Within transition-state theory on RPBE with PBEsol's prefactor, a single Cu adatom at a B step (with a triangular microfacet), with Mn in every second site of its edge, of Cu(111) (remark: the same calculation in r2SCAN+rVV10 missed its lab check on barriers; the added element's arrangement is assumed) is found to have a jump rate per path parallel to the step at its foot, 25 °C of 190000 s⁻¹, a jump rate per path parallel to the step at its foot, 100 °C of 5e+06 s⁻¹, a jump rate per path parallel to the step at its foot, 250 °C of 2.2e+08 s⁻¹ and a jump rate per path parallel to the step at its foot, 400 °C of 1.7e+09 s⁻¹. Within HSE06, the vacancy–Mg complex (VZn–MgZn) in zinc oxide (charge 0, spin 1, about C1 symmetry, nucleus: Zn with 4 O at 1.94 to 2.00 Å, 3.97 Å from the atom with the most spin) (remark: the isotropic part lacks core polarization) is found to have an isotropic hyperfine coupling constant of ⁶⁷Zn of -9.87 MHz and a Zn-67 anisotropic HFCC A_dip (A∥ = A_iso + 2A_dip) of -0.95 MHz. Within RPBE//rev-vdW-DF2, rock salt vanadium nitride (Fm-3m) (remark: not checked against measurements; has imaginary modes) is found to have a ΔH_f of -0.79 eV/atom. When it is measured, the formation enthalpy is -217.2 kJ/mol (298 K). Within PBE0-D3(BJ)/SMD//B3LYP-D4 with 12 explicit outer waters, the aqueous complexation of [Hf(OH)2(H2O)6]²⁺ by C6H6O2 yielding [Hf(C6H5O2)(OH)(H2O)5]²⁺ + 2 H2O (ligand, in any protonation state: catecholate) (remark: not checked against measurements, and ωB97M-V/SMD's mean absolute error on binding constants is 1.8 log units) is found to have a logarithm of the equilibrium constant (log_10 K) at 25 °C of 4.8. Within DD-r2SCAN, Cu in an interstitial position (Cu(i)) in monoclinic hafnium oxide (P2_1/c) (μ_tot(q = +3) = 0 μB, μ_tot(q = +2) = 1 μB) (remark: the host also self-traps holes; such barriers missed their lab check, and real ones can be far lower) is found to have a classical hole capture barrier at charge +2 from the configuration coordinate diagram of 0.01 eV and a Marcus-theory energy barrier to hole capture, initial charge +2 of 0.01 eV. an isolated pair of neutral Ca and Br atoms (lowest electronic state found, relative to the separate atoms) was studied in scalar-relativistic PBE0 (remark: not checked against measurements), where its interatomic potential at 0.6 Å equals 719.3 eV, its interatomic potential at 0.7 Å equals 446.0 eV, its interatomic potential at 0.8 Å equals 291.0 eV, its interatomic potential at 0.9 Å equals 192.9 eV, its interatomic potential at 1 Å equals 127.5 eV and its interatomic potential at 1.1 Å equals 85.20 eV. Within LAK on r2SCAN geometries, an O atom (neighbours Ga at 1.81 Å (which has 5 O), Zn at 1.92 Å (4 O), Zn at 1.93 Å (4 O); 3.36 Å from the defect) at an O vacancy (charge 0; the missing O was bonded to 2 In and 1 Ga; nearest metals Ga at 1.2 Å, In at 1.8 Å, In at 2.6 Å, Ga at 3.3 Å and Zn at 3.6 Å) in InGaZnO4 (amorphous, low density, 5.53 g/cm³) (remark: such values missed their lab check; a learned potential made the glass; the sign means little, as η is near 1) is found to have a ¹⁷O C_Q of 3.26 MHz and an asymmetry parameter η of the electric field gradient tensor of 1. Within LAK on r2SCAN+rVV10 geometries, niobium-doped 2H-WS2 (P63/mmc) at a doping level of 7.7×10²⁰ atoms/cm³ (4.17% W-site substitution) (periodically doped bulk layered solid, neutral dopants, cell held at the pristine r2SCAN+rVV10 size and shape, no spin-orbit interaction) (remark: the same calculation in HSE06 missed its lab check) is found to have an optical effective mass of the valence-band holes of 0.789 m_e and a Drude plasma frequency of 1.16 eV. Al(CH3)3F adsorbed on Ru(0001) was studied in optB88-vdW//rev-vdW-DF2 (remark: the same calculation in rev-vdW-DF2 missed its lab check; a bond is so stretched that an adsorbate may be little more than its pieces; a pose with a barely broken bond is lower; some starts fell apart, so it may be short-lived), where its ΔE_form (ref. Al(s), CH4(g), HF(g), H2(g)) equals -1.78 eV. P4mm-phase BaTiO3 in bulk form (at -3% biaxial strain in its (001) plane) was studied in RPBE on r2SCAN+rVV10 geometries (remark: not checked against measurements), where its theoretical bandgap equals 1.98 eV. Within scalar-relativistic PBE0, a single gas-phase pair of neutral F and S atoms (lowest state found, head-on (180° c.m. scattering), c.m. energies) (remark: not checked against measurements) is found to have a closest-approach distance at 1 eV of 1.226 Å, a closest-approach distance at 3 eV of 1.179 Å, a closest-approach distance at 10 eV of 1.076 Å, a closest-approach distance at 30 eV of 0.933 Å, a closest-approach distance at 100 eV of 0.746 Å and a closest-approach distance at 300 eV of 0.554 Å. Within HSE06 on r2SCAN geometries, an O atom (bonded to 1 Ga and 2 Zn; 3.15 Å from the defect) at interstitial H (charge -1; as a hydroxyl; nearest metals Zn at 2.5 Å, In at 2.7 Å, Ga at 2.8 Å, In at 2.8 Å and In at 3.0 Å) in a-InGaZnO (In:Ga:Zn = 1:3:2) (remark: such values missed their lab check; a learned potential made the glass; metals trap two of the electrons, and in HSE06 such forms are almost never as stable as charge +1; includes a lasting rearrangement of the glass; the sign means little, as η is near 1) is found to have a ¹⁷O C_Q of 5.36 MHz.